Calculations on an In atom (neighbours O at 2.09, 2.12, 2.15, 2.16 and 2.16 Å; nearest metal In at 3.17 Å; 5.38 Å from the defect) at an O vacancy (charge +1; the missing O was bonded to 1 In, 2 Ga and 1 Zn; nearest metals In at 1.8 Å, Ga at 2.1 Å, Zn at 2.1 Å, Ga at 2.2 Å and In at 3.8 Å) in amorphous In-Ga-Zn oxide (In:Ga:Zn = 3:1:2) with HSE06 on r2SCAN geometries (remark: not checked against measurements; a learned potential made the glass; it may ionize in a larger cell; this method's Ga and In couplings were 30 to 70% too small in two measured radicals; the isotropic part lacks core polarization; this form is never the stable one in HSE06) yield an isotropic hyperfine constant A_iso of ¹¹⁵In of 112 MHz, a principal ¹¹⁵In hyperfine coupling constant of least magnitude of 110 MHz, a ¹¹⁵In hyperfine interaction along the principal axis of second-strongest coupling of 111 MHz and a strongest principal hyperfine coupling to the indium-115 nucleus of 116 MHz.
With HSE06 on r2SCAN geometries, we obtain for an In atom (neighbours O at 2.07, 2.10, 2.10, 2.16 and 2.26 Å; nearest metal In at 3.17 Å; 5.02 Å from the defect) at an O vacancy (charge +1; the missing O was bonded to 1 In and 2 Ga; nearest metals In at 1.5 Å, Ga at 1.8 Å, Ga at 3.5 Å, Ga at 3.5 Å and In at 3.5 Å) in amorphous In-Ga-O with In:Ga = 1:1 (remark: not checked against measurements; a learned potential made the glass; this method's Ga and In couplings were 30 to 70% too small in two measured radicals; the isotropic part lacks core polarization; this form is never the stable one in HSE06) an isotropic hyperfine constant A_iso of ¹¹⁵In of 47.7 MHz, a principal ¹¹⁵In hyperfine coupling constant of least magnitude of 44.2 MHz, a ¹¹⁵In hyperfine interaction along the principal axis of second-strongest coupling of 44.9 MHz and a strongest principal hyperfine coupling to the indium-115 nucleus of 54.0 MHz.
With LAK on r2SCAN geometries, we obtain for an In atom (neighbours O at 2.13, 2.19, 2.20, 2.23 and 2.32 Å; nearest metal In at 3.06 Å; 1.85 Å from the defect) with the most spin in its sphere at an O vacancy (charge +1; the missing O was bonded to 3 In; nearest metals In at 1.9 Å, In at 2.0 Å, In at 2.1 Å, In at 3.5 Å and In at 3.8 Å) in amorphous In-Zn-O with In:Zn = 5:1 (remark: not checked against measurements; a learned potential made the glass; it may ionize in a larger cell; the isotropic part lacks core polarization; this form is never the stable one in HSE06) an isotropic hyperfine constant A_iso of ¹¹⁵In of 1298 MHz, a principal ¹¹⁵In hyperfine coupling constant of least magnitude of 1252 MHz, a ¹¹⁵In hyperfine interaction along the principal axis of second-strongest coupling of 1254 MHz and a strongest principal hyperfine coupling to the indium-115 nucleus of 1386 MHz.
Calculations on an In atom (neighbours O at 2.06, 2.13, 2.20, 2.26 and 2.33 Å; nearest metal Zn at 3.05 Å; 2.18 Å from the defect) with the most spin in its sphere at an O vacancy (charge +1; the missing O was bonded to 4 In; nearest metals In at 2.2 Å, In at 2.3 Å, In at 2.4 Å, In at 2.5 Å and In at 3.2 Å) in amorphous phase of In-Ga-Zn-O with 4:2:3 cation stoichiometry with LAK on r2SCAN geometries (remark: not checked against measurements; a learned potential made the glass; it may ionize in a larger cell; the isotropic part lacks core polarization; this form is never the stable one in HSE06) yield an isotropic hyperfine constant A_iso of ¹¹⁵In of 1167 MHz, a principal ¹¹⁵In hyperfine coupling constant of least magnitude of 1140 MHz, a ¹¹⁵In hyperfine interaction along the principal axis of second-strongest coupling of 1140 MHz and a strongest principal hyperfine coupling to the indium-115 nucleus of 1223 MHz.
Calculations on an In atom (neighbours O at 2.11, 2.12, 2.16, 2.22 and 2.29 Å; nearest metal In at 3.28 Å; 5.09 Å from the defect) at an O vacancy (charge +1; the missing O was bonded to 2 In and 1 Ga; nearest metals Ga at 1.9 Å, In at 2.7 Å, Ga at 3.0 Å, Ga at 3.2 Å and In at 3.2 Å) in amorphous In-Ga-O with In:Ga = 1:2 with r²SCAN (remark: not checked against measurements; a learned potential made the glass; it may ionize in a larger cell; this method's Ga and In couplings were 30 to 70% too small in two measured radicals; the isotropic part lacks core polarization; this form is never the stable one in HSE06) yield an isotropic hyperfine constant A_iso of ¹¹⁵In of 206 MHz, a principal ¹¹⁵In hyperfine coupling constant of least magnitude of 204 MHz, a ¹¹⁵In hyperfine interaction along the principal axis of second-strongest coupling of 205 MHz and a strongest principal hyperfine coupling to the indium-115 nucleus of 207 MHz.
Calculations on an In atom (neighbours O at 2.06, 2.07, 2.12, 2.17, 2.34 and 2.55 Å; nearest metal Ga at 2.89 Å; 3.3 Å from the defect) at interstitial H (charge 0; as H on metal; nearest metals Zn at 1.8 Å, Zn at 2.3 Å, In at 3.2 Å, Ga at 3.2 Å and In at 3.3 Å) in a-InGaZnO₄ with r²SCAN (remark: a learned potential made the glass; the structure isn't a minimum in HSE06; this method's Ga and In couplings were 30 to 70% too small in two measured radicals; the isotropic part lacks core polarization; this form is never the stable one in HSE06) yield an isotropic hyperfine constant A_iso of ¹¹⁵In of -15.5 MHz, a principal ¹¹⁵In hyperfine coupling constant of least magnitude of -15.1 MHz, a ¹¹⁵In hyperfine interaction along the principal axis of second-strongest coupling of -15.5 MHz and a strongest principal hyperfine coupling to the indium-115 nucleus of -15.8 MHz.
With LAK on r2SCAN geometries, we obtain for an In atom (neighbours O at 2.11, 2.12, 2.13, 2.16, 2.33 and 2.39 Å; nearest metal Zn at 3.03 Å; 4.4 Å from the defect) at an O vacancy (charge +1; the missing O was bonded to 2 In, 1 Ga and 1 Zn; nearest metals Ga at 1.8 Å, In at 2.0 Å, Zn at 2.4 Å, In at 2.7 Å and In at 3.6 Å) in amorphous phase of In-Ga-Zn-O with 5:1:6 cation stoichiometry (remark: not checked against measurements; a learned potential made the glass; the isotropic part lacks core polarization; this form is never the stable one in HSE06) an isotropic hyperfine constant A_iso of ¹¹⁵In of 96.0 MHz, a principal ¹¹⁵In hyperfine coupling constant of least magnitude of 91.0 MHz, a ¹¹⁵In hyperfine interaction along the principal axis of second-strongest coupling of 92.0 MHz and a strongest principal hyperfine coupling to the indium-115 nucleus of 105 MHz.
Calculations on an In atom (neighbours O at 2.00, 2.03, 2.08, 2.36 and 2.45 Å; nearest metal Ga at 3.01 Å; 4.17 Å from the defect) at interstitial H (charge 0; as H on metal; nearest metals Zn at 1.7 Å, Zn at 1.8 Å, Ga at 2.9 Å, Ga at 3.0 Å and In at 3.1 Å) in amorphous phase of In-Ga-Zn-O with 1:4:1 cation stoichiometry with r²SCAN (remark: a learned potential made the glass; the structure isn't a minimum in HSE06; this method's Ga and In couplings were 30 to 70% too small in two measured radicals; the isotropic part lacks core polarization; this form is never the stable one in HSE06) yield an isotropic hyperfine constant A_iso of ¹¹⁵In of -24.7 MHz, a principal ¹¹⁵In hyperfine coupling constant of least magnitude of -22.8 MHz, a ¹¹⁵In hyperfine interaction along the principal axis of second-strongest coupling of -25.3 MHz and a strongest principal hyperfine coupling to the indium-115 nucleus of -25.9 MHz.
With HSE06 on r2SCAN geometries, we obtain for an In atom (neighbours O at 2.03, 2.10, 2.12 and 2.15 Å; nearest metal In at 3.04 Å; 2.24 Å from the defect) at an O vacancy (charge +1; the missing O was bonded to 4 In; nearest metals In at 1.8 Å, In at 2.1 Å, In at 2.2 Å, In at 2.6 Å and In at 3.6 Å) in amorphous phase of In-Ga-Zn-O with 4:1:1 cation stoichiometry (remark: not checked against measurements; a learned potential made the glass; this method's Ga and In couplings were 30 to 70% too small in two measured radicals; the isotropic part lacks core polarization; this form is never the stable one in HSE06) an isotropic hyperfine constant A_iso of ¹¹⁵In of 158 MHz, a principal ¹¹⁵In hyperfine coupling constant of least magnitude of 145 MHz, a ¹¹⁵In hyperfine interaction along the principal axis of second-strongest coupling of 147 MHz and a strongest principal hyperfine coupling to the indium-115 nucleus of 182 MHz.
With HSE06 on r2SCAN geometries, we obtain for the metal with the most spin at an O vacancy holding one H (charge 0; with one electron trapped on metals) in amorphous In-Ga-Zn oxide (In:Ga:Zn = 1:1:2) (remark: not checked against measurements; a learned potential made the glass; this method's Ga and In couplings were 30 to 70% too small in two measured radicals; the isotropic part lacks core polarization; such forms are almost never the stable ones; most sites may ionize in a larger cell) an isotropic ¹¹⁵In hyperfine coupling (mean over 9 sites where that is In) of 4179 MHz, an isotropic ¹¹⁵In HFCC (minimum over 9 sites with In as that atom) of 2199 MHz, an isotropic ¹¹⁵In HFCC (maximum over 9 sites with In as that atom) of 6465 MHz and a scatter (1σ) of the isotropic ¹¹⁵In hyperfine coupling (over 9 sites where that is In) of 1578 MHz.
With r²SCAN, we obtain for an In atom (neighbours O at 2.06, 2.07, 2.11 and 2.20 Å; nearest metal Zn at 3.11 Å; 2.26 Å from the defect) at an O vacancy (charge +1; the missing O was bonded to 2 In and 1 Ga; nearest metals In at 1.6 Å, In at 2.3 Å, Ga at 2.8 Å, Zn at 3.3 Å and Ga at 3.4 Å) in amorphous phase of In-Ga-Zn-O with 1:3:2 cation stoichiometry (remark: not checked against measurements; a learned potential made the glass; this method's Ga and In couplings were 30 to 70% too small in two measured radicals; the isotropic part lacks core polarization; this form is never the stable one in HSE06) an isotropic hyperfine constant A_iso of ¹¹⁵In of 422 MHz, a principal ¹¹⁵In hyperfine coupling constant of least magnitude of 389 MHz, a ¹¹⁵In hyperfine interaction along the principal axis of second-strongest coupling of 392 MHz and a strongest principal hyperfine coupling to the indium-115 nucleus of 486 MHz.
With r²SCAN, we obtain for an In atom (neighbours O at 2.10, 2.12, 2.12, 2.17 and 2.19 Å; nearest metal Ga at 3.00 Å; 3.94 Å from the defect) at an O vacancy (charge +1; the missing O was bonded to 1 In, 1 Ga and 2 Zn; nearest metals Ga at 1.9 Å, Zn at 2.2 Å, Zn at 2.2 Å, In at 2.4 Å and In at 3.5 Å) in amorphous In-Ga-Zn oxide (In:Ga:Zn = 3:2:1) (remark: not checked against measurements; a learned potential made the glass; it may ionize in a larger cell; this method's Ga and In couplings were 30 to 70% too small in two measured radicals; the isotropic part lacks core polarization; this form is never the stable one in HSE06) an isotropic hyperfine constant A_iso of ¹¹⁵In of 126 MHz, a principal ¹¹⁵In hyperfine coupling constant of least magnitude of 124 MHz, a ¹¹⁵In hyperfine interaction along the principal axis of second-strongest coupling of 124 MHz and a strongest principal hyperfine coupling to the indium-115 nucleus of 131 MHz.
Calculations on an In atom (neighbours O at 2.07, 2.08, 2.13 and 2.23 Å; nearest metal In at 2.86 Å; 4.76 Å from the defect) at an O vacancy (charge +1; the missing O was bonded to 2 In and 2 Zn; nearest metals Zn at 2.1 Å, Zn at 2.2 Å, In at 2.3 Å, In at 2.6 Å and Zn at 3.3 Å) in amorphous In-Zn-O with In:Zn = 1:2 with HSE06 on r2SCAN geometries (remark: not checked against measurements; a learned potential made the glass; it may ionize in a larger cell; this method's Ga and In couplings were 30 to 70% too small in two measured radicals; the isotropic part lacks core polarization; this form is never the stable one in HSE06) yield an isotropic hyperfine constant A_iso of ¹¹⁵In of 1834 MHz, a principal ¹¹⁵In hyperfine coupling constant of least magnitude of 1771 MHz, a ¹¹⁵In hyperfine interaction along the principal axis of second-strongest coupling of 1777 MHz and a strongest principal hyperfine coupling to the indium-115 nucleus of 1954 MHz.
Calculations on an In atom (neighbours O at 2.10, 2.12, 2.18, 2.20, 2.26 and 2.38 Å; nearest metal Ga at 2.95 Å; 4.54 Å from the defect) at an O vacancy holding one H (charge 0; as H on metal; the missing O was bonded to 3 Ga; nearest metals Ga at 1.7 Å, Ga at 1.8 Å, Ga at 2.2 Å, Ga at 3.4 Å and Ga at 3.5 Å) in amorphous In-Ga-O with In:Ga = 1:5 with LAK on r2SCAN geometries (remark: not checked against measurements; a learned potential made the glass; it may ionize in a larger cell; the isotropic part lacks core polarization; this form is never the stable one in HSE06) yield an isotropic hyperfine constant A_iso of ¹¹⁵In of 81.0 MHz, a principal ¹¹⁵In hyperfine coupling constant of least magnitude of 80.0 MHz, a ¹¹⁵In hyperfine interaction along the principal axis of second-strongest coupling of 80.0 MHz and a strongest principal hyperfine coupling to the indium-115 nucleus of 82.0 MHz.
Calculations on an In atom (neighbours O at 2.07, 2.10 and 2.14 Å; nearest metal Ga at 2.98 Å; 2.22 Å from the defect) with the most spin in its sphere at an O vacancy holding one H (charge 0; as H on metal; the missing O was bonded to 2 In and 2 Ga; nearest metals Ga at 1.9 Å, Ga at 2.1 Å, In at 2.2 Å, In at 2.6 Å and Ga at 3.4 Å) in amorphous In-Ga oxide (In:Ga = 2:1) with HSE06 on r2SCAN geometries (remark: not checked against measurements; a learned potential made the glass; it may ionize in a larger cell; this method's Ga and In couplings were 30 to 70% too small in two measured radicals; the isotropic part lacks core polarization; this form is never the stable one in HSE06) yield an isotropic hyperfine constant A_iso of ¹¹⁵In of 4789 MHz, a principal ¹¹⁵In hyperfine coupling constant of least magnitude of 4699 MHz, a ¹¹⁵In hyperfine interaction along the principal axis of second-strongest coupling of 4703 MHz and a strongest principal hyperfine coupling to the indium-115 nucleus of 4965 MHz.
Calculations on an In atom (neighbours O at 2.10, 2.11, 2.12, 2.16 and 2.22 Å; nearest metal Ga at 3.08 Å; 2.45 Å from the defect) at an O vacancy (charge +1; the missing O was bonded to 2 In, 1 Ga and 1 Zn; nearest metals Ga at 1.8 Å, In at 2.3 Å, In at 2.4 Å, Zn at 2.5 Å and Ga at 3.2 Å) in amorphous phase of In-Ga-Zn-O with 2:1:3 cation stoichiometry with LAK on r2SCAN geometries (remark: not checked against measurements; a learned potential made the glass; it may ionize in a larger cell; the isotropic part lacks core polarization; this form is never the stable one in HSE06) yield an isotropic hyperfine constant A_iso of ¹¹⁵In of 213 MHz, a principal ¹¹⁵In hyperfine coupling constant of least magnitude of 202 MHz, a ¹¹⁵In hyperfine interaction along the principal axis of second-strongest coupling of 203 MHz and a strongest principal hyperfine coupling to the indium-115 nucleus of 235 MHz.
With LAK on r2SCAN geometries, we obtain for an In atom (neighbours O at 2.09, 2.13, 2.14, 2.15 and 2.30 Å; nearest metal Ga at 3.18 Å; 4.09 Å from the defect) at an O vacancy (charge +1; the missing O was bonded to 1 In and 2 Ga; nearest metals Ga at 1.7 Å, In at 2.1 Å, Ga at 2.6 Å, Ga at 2.6 Å and Ga at 3.4 Å) in amorphous phase of In-Ga-Zn-O with 2:3:1 cation stoichiometry (remark: not checked against measurements; a learned potential made the glass; the isotropic part lacks core polarization; this form is never the stable one in HSE06) an isotropic hyperfine constant A_iso of ¹¹⁵In of 24.1 MHz, a principal ¹¹⁵In hyperfine coupling constant of least magnitude of 23.6 MHz, a ¹¹⁵In hyperfine interaction along the principal axis of second-strongest coupling of 23.8 MHz and a strongest principal hyperfine coupling to the indium-115 nucleus of 24.8 MHz.
Calculations on an In atom (neighbours O at 2.10, 2.15, 2.16, 2.19, 2.36 and 2.36 Å; nearest metal In at 3.12 Å; 4.72 Å from the defect) at an O vacancy holding one H (charge 0; as H on metal; the missing O was bonded to 4 In; nearest metals In at 1.9 Å, In at 2.0 Å, In at 2.4 Å, In at 3.8 Å and In at 3.8 Å) in amorphous In-Ga-O with In:Ga = 3:1 with r²SCAN (remark: not checked against measurements; a learned potential made the glass; it may ionize in a larger cell; this method's Ga and In couplings were 30 to 70% too small in two measured radicals; the isotropic part lacks core polarization; this form is never the stable one in HSE06) yield an isotropic hyperfine constant A_iso of ¹¹⁵In of 163 MHz, a principal ¹¹⁵In hyperfine coupling constant of least magnitude of 161 MHz, a ¹¹⁵In hyperfine interaction along the principal axis of second-strongest coupling of 161 MHz and a strongest principal hyperfine coupling to the indium-115 nucleus of 168 MHz.
Calculations on an In atom (neighbours O at 2.08, 2.12, 2.12, 2.18 and 2.23 Å; nearest metal Ga at 2.92 Å; 4.0 Å from the defect) at an O vacancy (charge +1; the missing O was bonded to 1 In, 1 Ga and 1 Zn; nearest metals In at 1.9 Å, Zn at 2.0 Å, Ga at 2.6 Å, Ga at 3.7 Å and Ga at 3.9 Å) in amorphous phase of In-Ga-Zn-O with 1:2:1 cation stoichiometry with HSE06 on r2SCAN geometries (remark: not checked against measurements; a learned potential made the glass; this method's Ga and In couplings were 30 to 70% too small in two measured radicals; the isotropic part lacks core polarization; this form is never the stable one in HSE06) yield an isotropic hyperfine constant A_iso of ¹¹⁵In of 16.9 MHz, a principal ¹¹⁵In hyperfine coupling constant of least magnitude of 16.2 MHz, a ¹¹⁵In hyperfine interaction along the principal axis of second-strongest coupling of 16.4 MHz and a strongest principal hyperfine coupling to the indium-115 nucleus of 18.0 MHz.
Calculations on an In atom (neighbours O at 2.07, 2.14, 2.24, 2.24, 2.26 and 2.33 Å; nearest metal In at 3.20 Å; 5.22 Å from the defect) at an O vacancy (charge +1; the missing O was bonded to 3 In; nearest metals In at 2.0 Å, In at 2.1 Å, In at 2.5 Å, In at 3.4 Å and In at 3.7 Å) in a-In₂O₃ with HSE06 on r2SCAN geometries (remark: not checked against measurements; a learned potential made the glass; this method's Ga and In couplings were 30 to 70% too small in two measured radicals; the isotropic part lacks core polarization; this form is never the stable one in HSE06) yield an isotropic hyperfine constant A_iso of ¹¹⁵In of 53.1 MHz, a principal ¹¹⁵In hyperfine coupling constant of least magnitude of 51.4 MHz, a ¹¹⁵In hyperfine interaction along the principal axis of second-strongest coupling of 51.5 MHz and a strongest principal hyperfine coupling to the indium-115 nucleus of 56.3 MHz.
With LAK on r2SCAN geometries, we obtain for an In atom (neighbours O at 2.13, 2.17, 2.18, 2.20, 2.21 and 2.58 Å; nearest metal Zn at 2.97 Å; 4.7 Å from the defect) at an O vacancy (charge +1; the missing O was bonded to 1 In and 2 Zn; nearest metals Zn at 1.7 Å, Zn at 1.9 Å, In at 2.1 Å, Zn at 3.4 Å and Zn at 3.5 Å) in amorphous In-Zn oxide (In:Zn = 1:1) (remark: not checked against measurements; a learned potential made the glass; the isotropic part lacks core polarization; this form is never the stable one in HSE06) an isotropic hyperfine constant A_iso of ¹¹⁵In of 31.9 MHz, a principal ¹¹⁵In hyperfine coupling constant of least magnitude of 30.9 MHz, a ¹¹⁵In hyperfine interaction along the principal axis of second-strongest coupling of 31.6 MHz and a strongest principal hyperfine coupling to the indium-115 nucleus of 33.2 MHz.
With r²SCAN, we obtain for an In atom (neighbours O at 2.07, 2.10, 2.15, 2.19 and 2.31 Å; nearest metal Ga at 3.18 Å; 5.01 Å from the defect) at an O vacancy (charge +1; the missing O was bonded to 1 Ga and 3 Zn; nearest metals Ga at 1.8 Å, Zn at 1.9 Å, Zn at 2.3 Å, Zn at 2.7 Å and Zn at 3.0 Å) in amorphous phase of In-Ga-Zn-O with 1:3:6 cation stoichiometry (remark: not checked against measurements; a learned potential made the glass; this method's Ga and In couplings were 30 to 70% too small in two measured radicals; the isotropic part lacks core polarization; this form is never the stable one in HSE06) an isotropic hyperfine constant A_iso of ¹¹⁵In of 65.9 MHz, a principal ¹¹⁵In hyperfine coupling constant of least magnitude of 63.9 MHz, a ¹¹⁵In hyperfine interaction along the principal axis of second-strongest coupling of 64.1 MHz and a strongest principal hyperfine coupling to the indium-115 nucleus of 69.8 MHz.
Calculations on an In atom (neighbours O at 2.07, 2.08, 2.12, 2.20 and 2.21 Å; nearest metal Zn at 2.89 Å; 4.27 Å from the defect) at interstitial H (charge 0; as H on metal; nearest metals Zn at 1.7 Å, Zn at 1.7 Å, In at 2.8 Å, Zn at 3.0 Å and In at 3.0 Å) in amorphous In-Zn oxide (In:Zn = 1:5) with HSE06 on r2SCAN geometries (remark: a learned potential made the glass; the structure isn't a minimum in HSE06; this method's Ga and In couplings were 30 to 70% too small in two measured radicals; the isotropic part lacks core polarization; this form is never the stable one in HSE06) yield an isotropic hyperfine constant A_iso of ¹¹⁵In of -43.3 MHz, a principal ¹¹⁵In hyperfine coupling constant of least magnitude of -39.0 MHz, a ¹¹⁵In hyperfine interaction along the principal axis of second-strongest coupling of -45.0 MHz and a strongest principal hyperfine coupling to the indium-115 nucleus of -46.0 MHz.
With r²SCAN, we obtain for an In atom (neighbours O at 2.08, 2.12, 2.14, 2.19 and 2.28 Å; nearest metal Zn at 3.06 Å; 5.3 Å from the defect) at an O vacancy (charge +1; the missing O was bonded to 2 In and 2 Zn; nearest metals In at 2.0 Å, Zn at 2.4 Å, In at 2.5 Å, Zn at 2.7 Å and Zn at 2.8 Å) in amorphous In-Zn-O with In:Zn = 1:3 (remark: not checked against measurements; a learned potential made the glass; it may ionize in a larger cell; this method's Ga and In couplings were 30 to 70% too small in two measured radicals; the isotropic part lacks core polarization; this form is never the stable one in HSE06) an isotropic hyperfine constant A_iso of ¹¹⁵In of 153 MHz, a principal ¹¹⁵In hyperfine coupling constant of least magnitude of 150 MHz, a ¹¹⁵In hyperfine interaction along the principal axis of second-strongest coupling of 150 MHz and a strongest principal hyperfine coupling to the indium-115 nucleus of 158 MHz.
With r²SCAN, we obtain for an In atom (neighbours O at 2.14, 2.15, 2.17, 2.24 and 2.27 Å; nearest metal Zn at 3.13 Å; 4.27 Å from the defect) at interstitial H (charge 0; as H on metal; nearest metals Zn at 1.7 Å, Ga at 3.0 Å, Zn at 3.4 Å, In at 3.4 Å and In at 3.5 Å) in amorphous In-Ga-Zn oxide (In:Ga:Zn = 2:1:2) (remark: a learned potential made the glass; the structure isn't a minimum in HSE06; this method's Ga and In couplings were 30 to 70% too small in two measured radicals; the isotropic part lacks core polarization; this form is never the stable one in HSE06) an isotropic hyperfine constant A_iso of ¹¹⁵In of -16.8 MHz, a principal ¹¹⁵In hyperfine coupling constant of least magnitude of -14.0 MHz, a ¹¹⁵In hyperfine interaction along the principal axis of second-strongest coupling of -17.9 MHz and a strongest principal hyperfine coupling to the indium-115 nucleus of -18.5 MHz.
Calculations on an In atom (neighbours O at 2.07, 2.09, 2.19, 2.27 and 2.32 Å; nearest metal Ga at 2.97 Å; 2.39 Å from the defect) at an O vacancy holding one H (charge 0; as H on metal; the missing O was bonded to 3 In and 1 Zn; nearest metals In at 1.8 Å, Zn at 2.1 Å, In at 2.2 Å, In at 2.4 Å and Ga at 3.3 Å) in amorphous In-Ga-Zn oxide (In:Ga:Zn = 2:1:1) with LAK on r2SCAN geometries (remark: not checked against measurements; a learned potential made the glass; it may ionize in a larger cell; the isotropic part lacks core polarization; this form is never the stable one in HSE06) yield an isotropic hyperfine constant A_iso of ¹¹⁵In of 1874 MHz, a principal ¹¹⁵In hyperfine coupling constant of least magnitude of 1811 MHz, a ¹¹⁵In hyperfine interaction along the principal axis of second-strongest coupling of 1815 MHz and a strongest principal hyperfine coupling to the indium-115 nucleus of 1997 MHz.
With r²SCAN, we obtain for an In atom (neighbours O at 2.04, 2.06, 2.07, 2.21 and 2.23 Å; nearest metal In at 3.08 Å; 4.57 Å from the defect) at an O vacancy (charge +1; the missing O was bonded to 3 In; nearest metals In at 1.7 Å, In at 2.2 Å, In at 2.3 Å, In at 3.2 Å and In at 3.6 Å) in amorphous phase of In-Ga-Zn-O with 10:1:1 cation stoichiometry (remark: not checked against measurements; a learned potential made the glass; this method's Ga and In couplings were 30 to 70% too small in two measured radicals; the isotropic part lacks core polarization; this form is never the stable one in HSE06) an isotropic hyperfine constant A_iso of ¹¹⁵In of 49.4 MHz, a principal ¹¹⁵In hyperfine coupling constant of least magnitude of 45.7 MHz, a ¹¹⁵In hyperfine interaction along the principal axis of second-strongest coupling of 46.4 MHz and a strongest principal hyperfine coupling to the indium-115 nucleus of 56.3 MHz.
Calculations on an In atom (neighbours O at 2.10, 2.11, 2.12, 2.16 and 2.20 Å; nearest metal Zn at 3.03 Å; 5.16 Å from the defect) at an O vacancy (charge +1; the missing O was bonded to 1 In, 1 Ga and 2 Zn; nearest metals Ga at 1.8 Å, Zn at 2.0 Å, In at 2.5 Å, Zn at 2.6 Å and Ga at 3.2 Å) in amorphous phase of In-Ga-Zn-O with 1:1:4 cation stoichiometry with HSE06 on r2SCAN geometries (remark: not checked against measurements; a learned potential made the glass; this method's Ga and In couplings were 30 to 70% too small in two measured radicals; the isotropic part lacks core polarization; this form is never the stable one in HSE06) yield an isotropic hyperfine constant A_iso of ¹¹⁵In of 32.7 MHz, a principal ¹¹⁵In hyperfine coupling constant of least magnitude of 31.5 MHz, a ¹¹⁵In hyperfine interaction along the principal axis of second-strongest coupling of 31.7 MHz and a strongest principal hyperfine coupling to the indium-115 nucleus of 34.9 MHz.
With HSE06 on r2SCAN geometries, we obtain for an In atom (neighbours O at 2.08, 2.12, 2.14 and 2.15 Å; H at 1.86 Å; nearest metal Zn at 3.13 Å; 1.86 Å from the defect) at an O vacancy holding two H (charge +1; as two H on metals; the missing O was bonded to 2 In and 2 Zn; nearest metals Zn at 2.1 Å, In at 2.3 Å, In at 2.5 Å, In at 3.0 Å and Zn at 3.3 Å) in amorphous In-Zn-O with In:Zn = 2:1 (remark: a learned potential made the glass; the structure isn't a minimum in HSE06; this method's Ga and In couplings were 30 to 70% too small in two measured radicals; the isotropic part lacks core polarization; this form is never the stable one in HSE06) an isotropic hyperfine constant A_iso of ¹¹⁵In of -194 MHz, a principal ¹¹⁵In hyperfine coupling constant of least magnitude of -174 MHz, a ¹¹⁵In hyperfine interaction along the principal axis of second-strongest coupling of -201 MHz and a strongest principal hyperfine coupling to the indium-115 nucleus of -208 MHz.